DFT results

| crystal | system | method | remark | result |
|---|---|---|---|---|
| 4H-SiC | Si-site Re (ReSi), at the h site of Si, total magnetic moment 1 μ_B for q = 0 and 0 μ_B for q = -1 | r2SCAN | such values missed their lab check | relaxation energy (charge 0, from the geometry of charge -1) 0.22 eV; Huang Rhys factor (charge 0, from the geometry of charge -1) 4.1; effective phonon energy (charge 0, along the 0/-1 configuration coordinate) 39 meV; relaxation energy (charge -1, from the geometry of charge 0) 0.20 eV; Huang Rhys factor (charge -1, from the geometry of charge 0) 3.8; effective phonon energy (charge -1, along the 0/-1 configuration coordinate) 37 meV |
| amorphous SiO2 with 4.1 OH/nm² | reaction O-H* + Ru(acac)2(CO)2 → O-Ru(acac)(CO)2* + Hacac (Ru(acac)2(CO)2 = bis(acetylacetonato)dicarbonylruthenium) at a full inhibitor layer of (dimethylamino)trimethylsilane (bound by SiMe3(NMe2) + H* → SiC3H9* + C2H7N; 2.8 per nm²), surface cell area 1.45 nm², p = 10 Pa | transition-state theory on r2SCAN+rVV10 | not checked against measurements; from a constrained structure, not a true saddle; one patch of a glass that a learned potential made; the final products' energy is unknown; the slab has a lower form; with estimated vibrations | log10 of the net rate per site in s⁻¹, ignoring competing reactions (150 °C) -41.3; log10 of the net rate per site in s⁻¹, ignoring competing reactions (250 °C) -34.2; log10 of the net rate per site in s⁻¹, ignoring competing reactions (350 °C) -29.4 |
| amorphous 1:3:2 indium-gallium-zinc oxide | In atom (bonded to 6 O; 3.13 Å from the defect) at interstitial H (charge +1; as a hydroxyl; nearest metals Ga at 2.4 Å, Zn at 2.6 Å, In at 2.6 Å, Ga at 2.7 Å and Zn at 2.9 Å) | r2SCAN | not checked against measurements; a learned potential made the glass; without the cell's charged background, about 0.2 eV higher per unit of positive charge; with the core hole its sign may differ | initial-state In 1s binding-energy shift (relative to its element's mean in the defect-free film) -0.09 eV; initial-state In 1s binding-energy shift (relative to the same atom without the defect) 0.13 eV |
| adsorbate-free Mo(110) | N atom (in C6H14N; bonded to 2 C, and to 2 Mo of the surface) of the adsorbed product of the step SiH3(NiPr2) → SiH3* + NiPr2*, surface concentration Γ = 0.89 nm⁻² | r2SCAN ΔSCF on r2SCAN+rVV10 geometries | its lab check passed, but had no case like this; the product may have lower forms | core-level N 1s binding energy (from the Fermi level, calibrated to one measured line) 398.14 eV |